First-principles data

Compound & Symmetry & Functional & Result \\
\hline
Y2SiAs & Cmcm & r²SCAN & shortest Si–Si bond length 2.57 Å; shortest Y–As distance 2.78 Å \\
KCuP$_{3}$O$_{9}$ & P1 & r2SCAN+U & absolute value of eQV_zz/h at the copper nucleus 151 MHz; max. NQR freq. (Cu) 75.7 MHz \\
BaCa$_{2}$PbCl$_{8}$ & P2/m & r2SCAN+rVV10 & electron effective mass m* 1.40 m0 \\
barite-type calcium sulfate & - & r²SCAN & shortest S–O distance 1.46 Å; shortest Ca–O distance 2.31 Å \\